DFT results

We ran DFT-PBEsol on tetragonal ZrScCu (space group P4/nmm) (lattice fixed to that of ZrTiCu) and found that its density of states within about 0.2 eV of the Fermi energy is 1.142 states/eV per atom.

We ran DFT-PBEsol on Nb5WCo4 (space group P4/mmm) (+1.5% uniaxial strain along [001], other dimensions held) and found that its density of states within about 0.2 eV of the Fermi energy is 1.175 states/eV per atom, its ΔE vs. the undeformed cell is 3.573 meV per atom and its longitudinal stress in uniaxial tension (+) or compression (−) is 5.016 GPa.

When orthorhombic Sc4CoGa3 (space group Pmm2) is calculated with BEEF-vdW, the density of states within about 0.2 eV of the Fermi energy is 0.805 states/eV per atom.

When Ti2Pd3NiGe3 (space group Amm2) is calculated with LAK, the density of states within about 0.2 eV of the Fermi energy is 0.841 states/eV per atom.